amorphous Sc₀.₇Zr₀.₃O₁.₆₅ deposited on Si / DFT-r2SCAN (remark: a learned potential made the glass; this method failed its lab check) / volumetric mass density of the gate dielectric 4.135 g/cm3 / ε∞ of the gate dielectric 4.194
amorphous Hf₀.₇In₀.₃O₁.₈₅ deposited on GaN / DFT-r2SCAN (remark: a learned potential made the glass) / volumetric mass density of the gate dielectric 8.257 g/cm3 / ε∞ of the gate dielectric 4.068
amorphous P₀.₇Y₀.₃O₁.₆N₀.₄ deposited on GaN / DFT-r2SCAN (remark: a learned potential made the glass) / volumetric mass density of the gate dielectric 2.954 g/cm3 / ε∞ of the gate dielectric 2.675
amorphous Ta₂O₅ deposited on InGaP₂ / DFT-r2SCAN (remark: a learned potential made the glass; this method failed its lab check) / volumetric mass density of the gate dielectric 6.855 g/cm3 / ε∞ of the gate dielectric 3.909
amorphous Al₂Zr₂O₇ deposited on Si / DFT-r2SCAN (remark: a learned potential made the glass; this method failed its lab check) / volumetric mass density of the gate dielectric 4.207 g/cm3 / ε∞ of the gate dielectric 3.596
amorphous La₀.₆Mg₀.₄O₁.₃ deposited on GaN / DFT-r2SCAN (remark: a learned potential made the glass) / volumetric mass density of the gate dielectric 5.202 g/cm3 / ε∞ of the gate dielectric 3.801
amorphous Zr₀.₉Ga₀.₁O₁.₉₅ deposited on GaN / DFT-r2SCAN (remark: a learned potential made the glass) / volumetric mass density of the gate dielectric 5.135 g/cm3 / ε∞ of the gate dielectric 4.337
amorphous Si₀.₉Nd₀.₁O₁.₉₅ deposited on GaN / DFT-r2SCAN (remark: a learned potential made the glass) / volumetric mass density of the gate dielectric 2.699 g/cm3 / ε∞ of the gate dielectric 2.306
amorphous Si0.9Ca0.1O1.9 on 4H-SiC / DFT-r2SCAN (remark: a learned potential made the glass) / volumetric mass density of the gate dielectric 2.307 g/cm3 / ε∞ of the gate dielectric 2.212
amorphous GaO₀.₉₁N₀.₃₉ deposited on 4H-SiC / DFT-r2SCAN (remark: a learned potential made the glass) / volumetric mass density of the gate dielectric 5.217 g/cm3 / ε∞ of the gate dielectric 4.152
amorphous Ga₀.₅Si₀.₅O₁.₅N₀.₁₇ deposited on Si / DFT-r2SCAN (remark: a learned potential made the glass; this method failed its lab check) / volumetric mass density of the gate dielectric 3.264 g/cm3 / ε∞ of the gate dielectric 2.624
amorphous Ga0.5Y0.5O0.91N0.39 on 4H-SiC / DFT-r2SCAN (remark: a learned potential made the glass) / volumetric mass density of the gate dielectric 5.083 g/cm3 / ε∞ of the gate dielectric 4.293
amorphous TaYO₄ deposited on 4H-SiC / DFT-r2SCAN (remark: a learned potential made the glass) / volumetric mass density of the gate dielectric 6.546 g/cm3 / ε∞ of the gate dielectric 3.909
amorphous Ta2Zr2O9 on Ge7Sn / DFT-r2SCAN (remark: a learned potential made the glass; this method failed its lab check) / volumetric mass density of the gate dielectric 6.254 g/cm3 / ε∞ of the gate dielectric 4.120
amorphous InTaO₄ deposited on Si / DFT-r2SCAN (remark: a learned potential made the glass; this method failed its lab check) / volumetric mass density of the gate dielectric 7.281 g/cm3 / ε∞ of the gate dielectric 4.135
amorphous B₀.₉Si₀.₁O₁.₅₅ deposited on Ge₇Sn / DFT-r2SCAN (remark: a learned potential made the glass; this method failed its lab check) / volumetric mass density of the gate dielectric 1.567 g/cm3 / ε∞ of the gate dielectric 1.916
amorphous Ga₀.₆Ti₀.₄O₁.₇ deposited on WSe₂ monolayer / DFT-r2SCAN (remark: a learned potential made the glass; this method failed its lab check) / volumetric mass density of the gate dielectric 4.125 g/cm3 / ε∞ of the gate dielectric 3.747
amorphous MgO₀.₆₁N₀.₂₆ deposited on Si / DFT-r2SCAN (remark: a learned potential made the glass; this method failed its lab check) / volumetric mass density of the gate dielectric 2.766 g/cm3 / ε∞ of the gate dielectric 3.708
amorphous Si₃N₄ deposited on InGaAs₂ / DFT-r2SCAN (remark: a learned potential made the glass; this method failed its lab check) / volumetric mass density of the gate dielectric 2.773 g/cm3 / ε∞ of the gate dielectric 3.871
amorphous B₂Sr₂O₅ deposited on InAs / DFT-r2SCAN (remark: a learned potential made the glass; this method failed its lab check) / volumetric mass density of the gate dielectric 3.361 g/cm3 / ε∞ of the gate dielectric 2.553
amorphous Dy₀.₆Ga₀.₄O₁.₅ deposited on Si / DFT-r2SCAN (remark: a learned potential made the glass; this method failed its lab check) / volumetric mass density of the gate dielectric 7.137 g/cm3 / ε∞ of the gate dielectric 3.650
amorphous HfSiO₄ deposited on WSe₂ monolayer / DFT-r2SCAN (remark: a learned potential made the glass; this method failed its lab check) / volumetric mass density of the gate dielectric 5.170 g/cm3 / ε∞ of the gate dielectric 2.932
amorphous Zn₀.₈Mg₀.₂O deposited on GaN / DFT-r2SCAN (remark: a learned potential made the glass) / volumetric mass density of the gate dielectric 4.860 g/cm3 / ε∞ of the gate dielectric 3.910
amorphous LaO₁.₂₉N₀.₁₄ deposited on GaN / DFT-r2SCAN (remark: a learned potential made the glass) / volumetric mass density of the gate dielectric 6.147 g/cm3 / ε∞ of the gate dielectric 4.568